DFT results

B4 C2 Mg1 N2 in No. 64 by DFT-r2SCAN → ΔHf -0.7 eV/atom
K3BAs2 in C2/c by r²SCAN+rVV10 → ΔHf -0.5 eV/atom
Zn3N2 in Ia-3 by DFT-HSE06 → ΔHf 0.1 eV/atom; vs experimental value: formation enthalpy -5.4 kcal/mol, or -0.0468 eV/atom (298.15 K)
TlC3F in R-3m by r²SCAN+rVV10 → ΔHf -0.7 eV/atom
Sr3Tb2Si3O12 in Pnma by DFT-r2SCAN → ΔHf -3.5 eV/atom
B3 C2 N3 in No. 44 by r²SCANh → ΔHf -0.9 eV/atom
Ba2 Nb2 O8 Sr1 in No. 12 by DFT-r2SCAN → ΔHf -3.1 eV/atom
In2 Pd3 Tb1 in No. 164 by DFT-PBE → ΔHf -0.7 eV/atom
B3 Cs1 O5 in No. 43 by DFT-PBE → ΔHf -2.4 eV/atom
Cu4 La2 O7 in No. 12 by r²SCAN+rVV10 → ΔHf -1.8 eV/atom
Sc5Be3B12 in P-6m2 by DFT-PBE → ΔHf -0.6 eV/atom
Bi4 Ni3 Zr3 in No. 220 by DFT-r2SCAN → ΔHf -0.4 eV/atom
Al2 Cu1 Ti1 in No. 123 by DFT-r2SCAN → ΔHf -0.4 eV/atom
Li2CuBN2 in P42/mnm by DFT-r2SCAN → ΔHf -0.7 eV/atom
Co2 Ge2 Ti1 W1 in No. 122 by DFT-r2SCAN → ΔHf -0.4 eV/atom
Al2 O7 Si1 Sr2 in No. 4 by DFT-r2SCAN → ΔHf -3.3 eV/atom; vs experimental value: Al2 O7 Si1 Sr2 (P-421m): formation enthalpy -941.83 kcal/mol (298 K)
Ag3 Ba1 F1 S2 in No. 187 by DFT-r2SCAN → ΔHf -1.3 eV/atom
K3Si2F11 in C2/m by r²SCAN+rVV10 → ΔHf -3.4 eV/atom
Ge1 Li2 O5 Ti1 in No. 31 by DFT-r2SCAN → ΔHf -2.5 eV/atom
Ni1 P2 Pt1 Sc2 in No. 31 by DFT-r2SCAN → ΔHf -1.3 eV/atom
Li4Fe6O11 in C2 by DFT-r2SCAN → ΔHf -1.8 eV/atom
Cl4 K1 Mn1 in No. 2 by r²SCAN+U+rVV10 → ΔHf -1.6 eV/atom
Be2 N2 O1 Si1 in No. 26 by DFT-r2SCAN → ΔHf -1.9 eV/atom
Mn2 O6 Tc1 Ti1 in No. 2 by r²SCAN+U → ΔHf -2.3 eV/atom
Al1 Cs1 Te2 in No. 15 by DFT-PBE → ΔHf -0.9 eV/atom
Br2 Pt1 in No. 12 by HSE06+D3 → ΔHf -0.2 eV/atom; vs experimental value: Br2 Pt1 (phase not stated): formation enthalpy -82 kJ/mol, or -0.283 eV/atom (298 K)
Ca2 Nb1 Ni3 Sb3 in No. 44 by DFT-PBE → ΔHf -0.6 eV/atom
Cr1 Li1 O3 V1 in No. 12 by r²SCAN+U → ΔHf -2.3 eV/atom
BaSc2S4 in P21/m by r²SCAN+rVV10 → ΔHf -2.3 eV/atom
H4 O7 P2 in No. 1 by r²SCAN+rVV10 → ΔHf -1.7 eV/atom; vs experimental value: H4 O7 P2 (phase not stated): formation enthalpy -538 kcal/mol (relative to white phosphorus)
Cu2Hg4S5 in Amm2 by DFT-r2SCAN → ΔHf -0.2 eV/atom
Ge1 Mn2 Rh3 in No. 164 by r²SCAN+rVV10 → ΔHf -0.6 eV/atom